## intermetallic VCrPt4 in Pmmm, #47, -1.5% uniaxial strain along [010]
DFT-r2SCAN results
remark: doubtful
net magnetic moment μ: 0.24 μB per atom

## TePCl in P3m1, #156
DFT (LDA) results
volume: 23.4 A^3/atom

## TiZn5Sb in P4/mmm
PBEsol+DMFT results
maximum PM-phase persistent d-shell moment: 0.498 μ_B
max. d-shell μ_inst: 1.840 μ_B
mass enhancement m*/m: 1.292

## Cs3TaS2Se2 in Fmm2, #42, -1% biaxial strain in the (001) plane
DFT-r2SCAN results
elastic strain energy: 0.937 meV/atom
mean in-plane stress σ_∥ (positive = tensile): -0.386 GPa

## SrMgZn2F8 in Cmmm
PET-MAD-S 1.6 (machine-learned potential) results
ΔE_f: -3.26 eV per atom

## RaAuTeF in P4/nmm, #129
DFT-r2SCAN results
CBM effective mass: 0.31 m0

## sodium lithium iron oxide (Na2LiFe3O6) in C2/m, #12
optPBE-vdW results
ΔE_f: -1.58 eV per atom

## ordered BeS0.2Te0.8 in R3m, #160, +1% biaxial strain in the (10-10) plane
DFT-PBEsol results
volume: 20.7 A^3/atom

## indium telluride (In4Te3) in R-3m, #166, on the lattice of Bi4Te3
DFT-PBEsol results
remark: without LO-TO splitting
highest phonon wavenumber at q = 0 (without LO–TO splitting): 102 cm⁻¹

## InAl3As2Sb2 in R3m
PET-OMAD-S (machine-learned potential) results
ΔE_f: -0.19 eV per atom

## Hf3TiC4 in P4/mmm
DFT-PBEsol results
remark: without LO-TO splitting
highest phonon wavenumber at q = 0 (without LO–TO splitting): 715 cm⁻¹

## intermetallic VMo2W3 in P4/mmm, #123
DFT-HSE06 results
min. optical phonon freq. at Γ (imag. as negative): 91.26 cm⁻¹